DFT results

| Crystal | Symmetry | System | Method | Work function [eV] |
|---|---|---|---|---|
| LaY2Ni9 | R-3m | (0001)-oriented surface, 3 Ni termination above Y | r2SCAN | 4.58 |
| Zr3P | P42/n | (001) surface, ending in Zr (out of ZrP) over P (out of ZrP), Zr, Zr, Zr, Zr, ZrP, ZrP and Zr | r2SCAN | 3.64 |
| C15 CaAl2 | Fd-3m | (100) surface, ending in Ca over 2 Al | r2SCAN | 2.56 |
| AlB2 | P6/mmm | (10-10) surface, ending in half a plane of Al over B | r2SCAN | 4.07 |